DFT results

| crystal | space group | functional | remark | magnetic moment [μB/atom] | experimental value |
|---|---|---|---|---|---|
| Mg5PrPt3 | Amm2, orthorhombic | DFT (PBEsol) | 4f moments left out | 0.00 | - |
| lead selenide (PbSe) | P4/nmm, tetragonal | DFT (PBE) | - | 0.00 | - |
| ClPZr | Pmmn, orthorhombic | r2SCAN+rVV10 | - | 0.00 | - |
| BaORaSe | P4/nmm, tetragonal | r2SCAN meta-GGA | - | 0.00 | - |
| GaMn2 | P4/nmm, tetragonal | r2SCAN meta-GGA | - | 0.00 | GaMn2 (D022, I4/mmm): saturation moment per atom = 0.47 μB |
| BrGdH | R3m, rhombohedral | r2SCAN+rVV10 | - | 2.67 | - |
| Ca2FeLiN2 | I-42m, tetragonal | r2SCAN meta-GGA | - | 0.00 | - |
| LaRu2AsP | P4/nmm | r2SCAN meta-GGA | - | 0.00 | - |
| F6LaTl | P2_1/m, monoclinic | r2SCAN meta-GGA | - | 0.00 | - |
| Ir3Pt2B3 | P3m1 | r2SCAN meta-GGA | - | 0.00 | - |
| Ra2BiTaO6 | Cm | HSE06 hybrid DFT | - | 0.00 | - |
| Au3Pt | R-3m, rhombohedral | r2SCAN meta-GGA | - | 0.00 | - |
| CeLi2Pb3 | P-3m1, trigonal | DFT (PBE) | - | 0.00 | - |
| Co4GeMn2Si | P4/mmm, tetragonal | DFT (PBE) | - | 1.25 | - |
| CaFeO2Br | C2/m | r2SCAN+rVV10 | - | 0.00 | - |
| K2MgZrS4 | P2/m | r2SCAN+rVV10 | - | 0.00 | - |
| CuNiO2 | P4/mmm | r2SCAN+U | - | 0.00 | - |
| K5Na3O4 | I-42m, tetragonal | HSE06 hybrid DFT | - | 0.00 | - |
| LiPdS | P4/nmm | r2SCAN meta-GGA | the magnetic order is undecided | 0.00 | - |
| manganese(II) oxide (MnO) | P4_2/mnm, tetragonal | r2SCAN+U+rVV10 | - | 0.00 | - |
| Cl2FMo | C2/m, monoclinic | r2SCAN+rVV10 | - | 0.00 | - |
| AsBe2GaTe2 | P3m1, trigonal | r2SCAN meta-GGA | - | 0.00 | - |
| Be4Ni3 | R-3, rhombohedral | DFT (PBEsol) | - | 0.00 | - |
| MnNa3Se4 | I-43m, cubic | r2SCAN meta-GGA | - | 0.00 | - |